Calculations on KV2S2O (P4/mmm) (+0.8% biaxial strain in the (001) plane) with r²SCAN yield a magnetic moment of 0.00 Bohr magnetons per atom.
Calculations on In2Y2B3N7 (Imm2) with HSE06 yield a theoretical direct gap E_g,dir of 1.026 eV.
Calculations on La2NiVO6 (R-3) with r2SCAN+rVV10 (remark: not the ground state) yield a maximum spin magnetic moment on a single atom of 1.647 μ_B.
With r²SCAN, we obtain for Ga4N3P (R3m) (at 2 GPa) a ΔV/V of -1.306 %.
Calculations on Zn2SnGeN4 (Pmn21) (+2.25% biaxial strain in the (010) plane) with HSE06 yield a volume of 12.7 Å3/atom.
With PBEsol, we obtain for In2Al3AsP4 (R3m) (-0.8% biaxial strain in the (0001) plane) a theoretical electronic band gap of 0.65 eV.
With PBEsol+SOC, we obtain for V2TeSe6 (P-31m) a magnetic moment of 0.23 Bohr magnetons per atom.
With mBEEF, we obtain for rhodium telluride (Rh3Te2) (R32) a DOS within ~0.2 eV of E_F of 0.568 states/eV per atom.